Simulation summary

triclinic AgRh2F12 [#2] by r2SCAN+rVV10 -> bulk modulus 24 GPa
SrMn6O12 [C2/m] by r2SCAN+U -> elastic constant (C46) 9.5 GPa
trigonal K3NaBe2F8 [#164] by DFT-r2SCAN -> distance to the next valence band 0.00 eV
rhombohedral MgIn4SnS8 [#160] by DFT-HSE06 -> computed band gap 0.00 eV
triclinic BaCrSn2F8 [#2] by r2SCAN+U+rVV10 -> electron mass (at 4° from the normal to the ac plane) 0.63 m_e, electron mass (at 5° from the normal to the bc plane) 0.95 m_e, electron mass (at 3° from c) 1.2 m_e
monoclinic NaFeNbS3 [#11] by DFT-r2SCAN -> mean Bader charge (Na) 0.88 e, mean Bader charge (Fe) 0.61 e, mean Bader charge (Nb) 1.75 e, mean Bader charge (S) -1.08 e
rhombohedral KCd2Zn2As2P [#166] by DFT-r2SCAN -> electrons per atom (filled shells, K 3p) 6.0, band centre from the valence band top (filled shells, K 3p) -14.82 eV, electrons per atom (filled shells, Cd 4d) 10, band centre from the valence band top (filled shells, Cd 4d) -8.90 eV, electrons per atom (filled shells, Zn 3d) 10, band centre from the valence band top (filled shells, Zn 3d) -7.30 eV
C18H15N5O [P-1] by r2SCAN+rVV10 -> nearest neighbours (H–O) 0.99 Å, nearest neighbours (H–N) 1.05 Å, nearest neighbours (C–H) 1.08 Å, nearest neighbours (C–N) 1.33 Å, nearest neighbours (C–C) 1.38 Å
rhombohedral Sr2LaZn9 [#166] by DFT-r2SCAN -> electrons per atom (filled shells, La 5d) 3.0, band centre from the Fermi level (filled shells, La 5d) -2.06 eV, electrons per atom (filled shells, La 4f) 0.2, band centre from the Fermi level (filled shells, La 4f) -1.20 eV, electrons per atom (filled shells, Zn 3d) 10, band centre from the Fermi level (filled shells, Zn 3d) -7.38 eV
tetragonal Ag2AuIn [#139] by DFT-r2SCAN -> electrons per atom (filled shells, In 5p) 2.5, band centre from the Fermi level (filled shells, In 5p) -3.69 eV
monoclinic SrMg3Al2 [#12] by DFT-r2SCAN -> interband ε2 (0.5 eV) 54, interband ε2 (0.75 eV) 40, interband ε2 (1 eV) 35, interband ε2 (1.25 eV) 32, interband ε2 (1.5 eV) 28, interband ε2 (2 eV) 24
trigonal RbK3Cd2H8 [#164] by DFT-HSE06 -> computed band gap 4.14 eV